DFT results

When an O atom (bonded to 3 In and 1 Zn; 2.89 Å from the defect) at an O vacancy holding one H (charge +1; as H on metal; the missing O was bonded to 2 In and 2 Zn; nearest metals In at 1.9 Å, In at 2.4 Å, Zn at 2.8 Å, Zn at 2.8 Å and Zn at 3.0 Å) in amorphous InGaZnO$_{4}$ quenched at 270 K/ps is calculated with r²SCAN (remark: not checked against measurements; a learned potential made the glass; without the cell's charged background, about 0.2 eV higher per unit of positive charge; with the core hole its sign may differ), the initial-state O 1s binding-energy shift (relative to its element's mean in the defect-free film) is 0.06 eV and the initial-state O 1s binding-energy shift (relative to the same atom without the defect) is 0.11 eV.
When an O atom (bonded to 3 Ga; 3.09 Å from the defect) at interstitial H (charge -1; as H on metal; nearest metals Ga at 1.8 Å, In at 2.0 Å, Ga at 2.8 Å, Ga at 3.0 Å and Ga at 3.2 Å) in amorphous InGaZnO_x (In/Ga/Zn molar ratio 2/3/1) is calculated with r²SCAN (remark: not checked against measurements; a learned potential made the glass; usually not the lowest form at this charge; without the cell's charged background, about 0.2 eV higher per unit of positive charge; with the core hole its sign may differ), the initial-state O 1s binding-energy shift (relative to its element's mean in the defect-free film) is 0.02 eV and the initial-state O 1s binding-energy shift (relative to the same atom without the defect) is -0.20 eV.